{"formula": "gas-phase reaction SbH2Et → SbH2 + Et", "xc": "a collision-limit estimate on CCSD(T)//PBE0-D3(BJ)", "remark": "not checked against measurements", "log10 of the upper limit to the high-pressure-limit rate constant (s⁻¹) at 200 °C": -6.0, "log10 of the upper limit to the high-pressure-limit rate constant (s⁻¹) at 300 °C": -1.7, "log10 of the upper limit to the high-pressure-limit rate constant (s⁻¹) at 400 °C": 1.4}
{"formula": "gas-phase reaction ZnCl(OiPr) → Zn(OiPr) + Cl", "xc": "a collision-limit estimate on ωB97M-V//PBE0-D3(BJ)", "remark": "not checked against measurements", "log10 of the upper limit to the high-pressure-limit rate constant (s⁻¹) at 200 °C": -31.8, "log10 of the upper limit to the high-pressure-limit rate constant (s⁻¹) at 300 °C": -23.3, "log10 of the upper limit to the high-pressure-limit rate constant (s⁻¹) at 400 °C": -17.3}
{"formula": "the gas-phase reaction RhI2 → RhI + I", "xc": "a collision-limit estimate on CCSD(T)//PBE0-D3(BJ)", "remark": "not checked against measurements; a ground state's spin is unsure; spin-orbit coupling is treated only roughly; a large T1 diagnostic; the program warned about an electronic state", "log10 of the upper limit to the high-pressure-limit rate constant (s⁻¹) at 200 °C": -3.9, "log10 of the upper limit to the high-pressure-limit rate constant (s⁻¹) at 300 °C": -0.4, "log10 of the upper limit to the high-pressure-limit rate constant (s⁻¹) at 400 °C": 2.1}
{"formula": "gas-phase reaction LaCp3(OH2) → LaCp3 + H2O", "xc": "a collision-limit estimate on ωB97M(2)//PBE0-D3(BJ)", "remark": "not checked against measurements", "log10 of the upper limit to the high-pressure-limit rate constant (s⁻¹) at 200 °C": 9.9, "log10 of the upper limit to the high-pressure-limit rate constant (s⁻¹) at 300 °C": 10.9, "log10 of the upper limit to the high-pressure-limit rate constant (s⁻¹) at 400 °C": 11.6}